{"formula": "In5BiS9", "sg": "Cm", "xc": "r2SCAN+D3(BJ)", "ΔH_f [eV atom⁻¹]": -0.75}
{"formula": "PdInSn4", "sg": "P4/mmm", "xc": "PET-OMAD-S (machine-learned potential)", "atomic volume [Å³ per atom]": 25.8}